Simulation summary

With r2SCAN+rVV10, we obtain for Sr5Bi2Te2Se6 (space group P-3m1) a density of 5.60 g/cm³, an energy above competing phases of 12 meV/atom and a cohesive energy of 4.10 eV/atom.

Calculations on BaGe3 (space group I4/mmm, tetragonal) with DFT-r2SCAN yield a density of 5.99 g/cm³, an energy above competing phases of 142 meV/atom, a cohesive energy of 3.75 eV/atom and a states at Fermi level of 0.39 per eV per atom.

With DFT-HSE06, we obtain for Ba3Sr4O7 (space group C2/m, monoclinic) an energy of formation of -2.65 eV/atom.

Calculations on LiPd2Bi (space group Fm-3m) with r2SCAN+rVV10 yield a shear modulus of 17 GPa and a Young's modulus of 49 GPa.

Calculations on Co4Al (space group I4/m, tetragonal) with DFT-r2SCAN yield a bulk modulus of 183 GPa.

Calculations on Cu2GaS3 (space group Cc, monoclinic) with r2SCAN+rVV10 yield an energy of formation of -0.58 eV/atom.

With DFT-HSE06, we obtain for Li4SnSe4 (space group Pnma, orthorhombic) a computed band gap of 2.59 eV.

Calculations on ZnMnO3 (space group R-3) with r2SCAN+U yield an energy of formation of -1.82 eV/atom.

With HSE06 fit to orders, we obtain for BaFe2O4 (space group Cmc21, orthorhombic) (transition: Néel) a mean-field Néel temperature by the fit to orders in HSE06 of 1257 K, a Curie-Weiss temperature by the fit to orders in HSE06 of -1269 K, a magnon bandwidth by the fit to orders in HSE06 of 131 meV and a magnon speed by the fit to orders in HSE06 of 36.3 km/s.

With DFT-HSE06, we obtain for SrSiF6 (space group Fm-3m, cubic) a computed band gap of 9.31 eV.

Calculations on Sc2CdN (space group P63/mmc) with DFT-r2SCAN yield a density of 5.28 g/cm³, a cohesive energy of 4.64 eV/atom and a states at Fermi level of 0.858 per eV per atom.

Calculations on Ga8SbAs7 (space group F-43m, cubic) with r2SCAN+rVV10 yield a mean linear thermal expansion at 300 K in the full quasi-harmonic approximation by r2SCAN of 6.5 10⁻⁶/K and a share of the positive part of the expansion at 300 K that modes with a negative Grüneisen parameter cancel, by r2SCAN of 8 %.

Calculations on Mn3(AsO4)2 (space group P21/c, monoclinic) with r2SCAN+U yield a net moment of 0.00 μB/atom.

Calculations on Ga4Bi3As (space group P-43m, cubic) with r2SCAN+rVV10 yield an energy of formation of -0.06 eV/atom.

Calculations on CsCl-type IrGa (compare: structure) with PBEsol against the same structure relaxed again yield an energy in PBEsol above the lower structure in its try's report of 6 meV per atom.

Calculations on Cd4ZnS5 (space group I-4, tetragonal) with r2SCAN+rVV10 yield a volume of 23.8 Å³/atom.